- HfO2 (space group P42/nmc), (100) surface, 9.0 Å film: GGA-PBE E_surf 1.44 J/m^2
- Na2 Te1 (111) (space group No. 225), 8.2 Å thick layer: revPBE (remark: doubtful: it includes the strain energy of another functional's geometry) E_surf 0.12 J/m^2
- C1 Nb1 Ta1 (11-20) (space group No. 156), 7.8 Å thick layer: GGA-PBE (remark: doubtful: it includes the strain energy of another functional's geometry) E_surf 3.23 J/m^2
- Ba1 O2 S2 Sr1 Zn2 (010) (space group No. 38), 5.8 Å thick layer: GGA-PBEsol E_surf 0.81 J/m^2
- MnCoAl2 (space group P4/mmm), (110) surface, 7.9 Å film: GGA-PBEsol E_surf 2.34 J/m^2
- argutite (GeO2), (001)-oriented surface, 5.8 Å thick layer: DFT-LDA (remark: doubtful: it includes the strain energy of another functional's geometry) E_surf 1.90 J/m^2
- C1 Ge2 Si1 (11-20) (space group No. 156), 5.4 Å thick layer: GGA-PBEsol (remark: doubtful: it includes the strain energy of another functional's geometry) E_surf 0.98 J/m^2
- Li2MgCd (space group Fm-3m), (110) surface, 4.7 Å film: GGA-PBE E_surf 0.59 J/m^2
- CuPt-type InGaAs2 (11-20), 6.3 Å thick layer: DFT-LDA E_surf 0.71 J/m^2
- Ba2 La1 O6 Ta1 (010) (space group No. 12), 6.1 Å thick layer: GGA-PBEsol E_surf 0.99 J/m^2
- α-Li3Sb (0001), 8.3 Å thick layer: GGA-PBE E_surf 0.35 J/m^2
- wurtzite AlAs (space group P63mc), (11-20) surface, 10.0 Å film: GGA-PBE (remark: doubtful: it includes the strain energy of another functional's geometry) E_surf 0.68 J/m^2
- Ir1 Si2 Ti1 (001) (space group No. 11), 6.0 Å thick layer: r²SCAN+rVV10 (remark: doubtful: it includes the strain energy of another functional's geometry) E_surf 2.23 J/m^2
- ZrTiO4 (space group Pmn21), (100) surface, 5.9 Å film: MACE-MPA-0 (machine-learned potential) E_surf 0.37 J/m^2
- chalcopyrite CuGaSe2 (110) (space group No. 122), 4.0 Å thick layer: DFT-LDA (remark: doubtful: it includes the strain energy of another functional's geometry) E_surf 0.48 J/m^2
- CsCl-type ScRu (110), 13.6 Å thick layer: DFT-LDA (remark: doubtful: it includes the strain energy of another functional's geometry) E_surf 2.21 J/m^2
- rock-salt ScN (001) (space group No. 225), 4.5 Å thick layer: GGA-PBE E_surf 1.16 J/m^2
- Cd1 Te2 Zn1 (11-20) (space group No. 156), 8.8 Å thick layer: WC (remark: doubtful: it includes the strain energy of another functional's geometry) E_surf 0.22 J/m^2
- Cd3 Os4 Si3 (100) (space group No. 12), 7.0 Å thick layer: GGA-PBEsol E_surf 1.52 J/m^2
- Au1 Ga1 (010) (space group No. 62), 7.5 Å thick layer: PET-OMat-S (machine-learned potential) E_surf 0.68 J/m^2
- tetragonal BaPbO3 (100), 6.0 Å thick layer: GGA-PBEsol E_surf 0.70 J/m^2
- Co1 P1 W1 (001) (space group No. 62), 6.7 Å thick layer: PET-OMat-S (machine-learned potential) E_surf 2.36 J/m^2
- LiAlO2 (space group P41212), (001) surface, 14.1 Å film: PBEsol+D3 (remark: doubtful: it includes the strain energy of another functional's geometry) E_surf 2.12 J/m^2
- tetragonal PtS (101), 12.1 Å thick layer: r2SCAN meta-GGA E_surf 0.91 J/m^2